Computed values

| compound | space group | case | functional | remark | computed VBM–CBM gap [eV] |
|---|---|---|---|---|---|
| CaMgO6 | C2 | - | hybrid DFT (HSE06) | - | 5.2 |
| Ir4Nb3Zn (110) surface | P4/mmm | d_slab = 10.1 Å | r2SCAN+D3(BJ)-ATM | - | 0.0 |
| GaO | Immm | (010) surface, 4.0 Å film | hybrid DFT (HSE06) | - | 3.7 |
| PdAuSnBi | P3m1 | (11-20) surface, 8.6 Å film | DFT (r2SCAN) | - | 0.0 |
| Cu3Ge | I4/mmm | (100) surface, 11.0 Å film | hybrid DFT (HSE06) | - | 0.0 |
| V2Rh3 | Immm | (110) surface, 6.5 Å film | hybrid DFT (HSE06) | - | 0.0 |
| Cu5PdY6 (010) surface | Cmmm | d_slab = 14.6 Å | hybrid DFT (HSE06) | - | 0.0 |
| CrCdO6I | P312 | - | DFT-PBEsol | not the ground state | 0.0 |
| AlCu4Ti2W (010) surface | P21/m | d_slab = 8.3 Å | hybrid DFT (HSE06) | - | 0.0 |
| Al4AuBa2Pt (010) surface | Amm2 | d_slab = 8.5 Å | hybrid DFT (HSE06) | - | 0.0 |
| ordered AgInS0.5Te0.5Se | C2 | - | DFT-PBEsol | - | 0.0 |
| Au5GaSr (100) surface | I-4m2 | d_slab = 10.7 Å | DFT (LDA) | - | 0.0 |
| Ba2OsH6 | Fm-3m | (111) surface, 9.2 Å film | hybrid DFT (HSE06) | - | 2.4 |
| ordered Cd0.2Hg0.4Zn0.4Te | R3m | - | DFT-PBEsol | doubtful: the gap is so narrow that the bands may be crossed or inverted | 0.1 |
| Al3NbRh2 | - | slab model of the (110) surface, thickness ≈ 8 Å, indices referred to the ordered cell | AM05 | - | 0.0 |
| CdCs2GeO2S2 | C2 | - | DFT (r2SCAN) | - | 2.4 |
| AlTaY | P4/nmm | - | r2SCAN+SOC | - | 0.0 |
| Zr5Fe4Co | P4/mmm | (110) surface, 4.4 Å film | hybrid DFT (HSE06) | - | 0.0 |
| C2MnO6 | R-3 | freestanding sheet, 4 monolayers | HISS | - | 3.9 |
| SrCaPt2SiGe5 | Amm2 | - | r2SCAN-L | - | 0.0 |
| ordered CoPTe0.25Se0.75 | Pc | - | SOGGA | - | 0.4 |
| Cu2HgS4Si | Pmn21 | - | r2SCANh | - | 1.5 |
| BrClPb (110) surface | Pnma | d_slab = 5.9 Å | hybrid DFT (HSE06) | - | 4.3 |
| B2C8HgN8 | P-3m1 | - | rVV10 | - | 4.5 |